Computed values

## NiCr2Te6 [P-31m]
r2SCAN+rVV10 results
Drude plasma frequency: 3.23 eV
v_F,rms: 5.09 ×10⁵ m/s
figure of merit ρ_0λ: 25.0 ×10⁻¹⁶ Ω m²
min. plasma freq.: 2.26 eV
largest intraband plasma frequency: 3.62 eV
product of resistivity and electron mean free path along the most favourable axis: 19.9 ×10⁻¹⁶ Ω m²

## orthorhombic Al7 Th2 [Pbam, No. 55]
r2SCAN results
Drude plasma frequency: 3.57 eV
v_F,rms: 5.10 ×10⁵ m/s
figure of merit ρ_0λ: 21.0 ×10⁻¹⁶ Ω m²
min. plasma freq.: 3.41 eV
largest intraband plasma frequency: 3.67 eV
product of resistivity and electron mean free path along the most favourable axis: 19.5 ×10⁻¹⁶ Ω m²